First-principles data

* InAlO3 [R3m], -1.2% biaxial strain in the (11-20) plane: SevenNet-0+D3(BJ) (machine-learned potential) energy relative to the unstrained cell 2.738 meV/atom, mean in-plane stress, positive in tension -3.299 GPa
* ordered In0.5Ga0.5S0.5Te0.5 [#164], (0001) plane strained biaxially by -1.5%: DFT-LDA energy relative to the unstrained cell 3.220 meV/atom, mean in-plane stress, positive in tension -1.325 GPa
* Ge5Si [P3m1], +1.6% uniaxial strain along [0001]: PET-OMat-S (machine-learned potential) energy relative to the unstrained cell 2.320 meV/atom, uniaxial stress, positive in tension 2.001 GPa
* argutite (GeO2), +2% uniaxial deformation along [001], cell otherwise fixed: rigid-ion Morse (force field) energy relative to the unstrained cell 6.425 meV/atom, uniaxial stress, positive in tension 10.64 GPa
* Ga2AlNP2 [#44], (001) plane strained biaxially by -3%: N12 energy relative to the unstrained cell 16.64 meV/atom, mean in-plane stress, positive in tension -5.532 GPa
* MoPd4 [I4/m], +2% biaxial strain in the (001) plane: SevenNet-l3i5 (machine-learned potential) energy relative to the unstrained cell 3.465 meV/atom, mean in-plane stress, positive in tension 1.717 GPa
* CsVS2 [C2/c], -3% uniaxial strain along [010]: SevenNet-l3i5 (machine-learned potential) energy relative to the unstrained cell 1.292 meV/atom, uniaxial stress, positive in tension -0.443 GPa
* CdSnZn2Te4 [#82], +1.5% uniaxial deformation along [001], cell otherwise fixed: r2SCAN meta-GGA energy relative to the unstrained cell 1.035 meV/atom, uniaxial stress, positive in tension 0.647 GPa
* Pb3Sn3SeS5 [#8], (100) plane strained biaxially by -0.75%: DFT-LDA energy relative to the unstrained cell 0.708 meV/atom, mean in-plane stress, positive in tension -0.609 GPa
* AcRhH6 [R-3m], -3% biaxial strain in the (0001) plane: DFT (PBEsol) energy relative to the unstrained cell 8.270 meV/atom, mean in-plane stress, positive in tension -4.715 GPa
* B20 RuGe [#198], uniaxial strain ε = -3% along [001]: r2SCAN meta-GGA energy relative to the unstrained cell 6.874 meV/atom, uniaxial stress, positive in tension -5.351 GPa
* Sc2Se3 [Pnma], +4.5% biaxial strain in the (001) plane, other dimensions held: r2SCAN meta-GGA energy relative to the unstrained cell 43.60 meV/atom, mean in-plane stress, positive in tension 6.287 GPa
* Ga5Al2SbAs6 [#160], uniaxial strain ε = +3% along [11-20]: MACE-MPA-0 (machine-learned potential) energy relative to the unstrained cell 5.298 meV/atom, uniaxial stress, positive in tension 2.285 GPa
* ordered Cs0.5Rb0.5CdP [#99], (001) plane strained biaxially by -1.6%: DFT (PBEsol) energy relative to the unstrained cell 3.052 meV/atom, mean in-plane stress, positive in tension -1.114 GPa
* W2TiSiC4 [#156], (0001) plane strained biaxially by -1%: PET-MAD-S 1.6 (machine-learned potential) energy relative to the unstrained cell 1.828 meV/atom, mean in-plane stress, positive in tension -2.431 GPa
* chalcopyrite CdGeP2 [#122], (001) plane strained biaxially by +0.5%: DFT (PBEsol) energy relative to the unstrained cell 0.333 meV/atom, mean in-plane stress, positive in tension 0.479 GPa
* PtS2 [#186], (0001) plane strained biaxially by +1.6%, remaining dimensions unchanged: r2SCAN+D3(BJ) energy relative to the unstrained cell 7.448 meV/atom, mean in-plane stress, positive in tension 3.862 GPa
* ordered In0.6Ga0.2Al0.2N [#160], (10-10) plane strained biaxially by +1.5%: r2SCAN meta-GGA energy relative to the unstrained cell 5.570 meV/atom, mean in-plane stress, positive in tension 4.304 GPa
* LiZrSe2 [#164], +1.5% uniaxial deformation along [0001], cell otherwise fixed: MACE-MPA-0 (machine-learned potential) energy relative to the unstrained cell 1.451 meV/atom, uniaxial stress, positive in tension 1.484 GPa
* BeZnSTe [#160], uniaxial strain ε = -0.8% along [0001]: PET-OMAD-S (machine-learned potential) energy relative to the unstrained cell 0.494 meV/atom, uniaxial stress, positive in tension -0.949 GPa
* K2Te [#225], +4.5% uniaxial deformation along [001], cell otherwise fixed: SCAN energy relative to the unstrained cell 4.621 meV/atom, uniaxial stress, positive in tension 1.080 GPa
* ScInSb2S6 [R3m], +1.5% biaxial strain in the (0001) plane: rVV10 energy relative to the unstrained cell 3.832 meV/atom, mean in-plane stress, positive in tension 1.688 GPa
* In3AlAs2Sb2 [P3m1], +2% uniaxial strain along [0001], other dimensions held: DFT (PBEsol) energy relative to the unstrained cell 3.724 meV/atom, uniaxial stress, positive in tension 1.968 GPa
* CdHg5Te6 [#156], uniaxial strain ε = -1.6% along [0001]: Stillinger-Weber (force field) energy relative to the unstrained cell 1.303 meV/atom, uniaxial stress, positive in tension -0.775 GPa